Computed values

[r²SCAN] MoBO3 (space group R-3c): formation enthalpy = -2.17 eV per atom
[r2SCAN+U] CuO2 (space group Pa-3): ρ = 5.88 g/cm^3, energy relative to competing phases = 396 meV atom⁻¹